{"compound": "Zr2MoRu", "space_group": "Fm-3m, cubic", "method": "DFT (PBEsol)", "formation energy [eV/atom]": -0.27}
{"compound": "Cd3HgSb4AsP3", "space_group": "Cm", "method": "r2SCAN meta-GGA", "formation energy [eV/atom]": 0.15}
{"compound": "Ca2PtNi3", "space_group": "R-3m, rhombohedral", "method": "DFT (PBEsol)", "formation energy [eV/atom]": -0.42}
{"compound": "YSc2GaO", "space_group": "P4/mmm, tetragonal", "method": "HSE06 hybrid DFT", "remark": "doubtful: it includes the strain energy of another functional's geometry", "formation energy [eV/atom]": -1.51}
{"compound": "BaCaAu2Bi2", "space_group": "P-3m1", "method": "r2SCAN meta-GGA", "formation energy [eV/atom]": -0.84}
{"compound": "RbAgO2", "space_group": "C2/c, monoclinic", "method": "DFT-LDA", "formation energy [eV/atom]": -0.93}
{"compound": "ZrMo2NbN4", "space_group": "P4/mmm, tetragonal", "method": "DFT (PBEsol)", "formation energy [eV/atom]": -0.88}
{"compound": "ordered RbNa0.5Li0.5ZnSe2", "space_group": "C222, orthorhombic", "method": "optB88-vdW", "formation energy [eV/atom]": -1.07}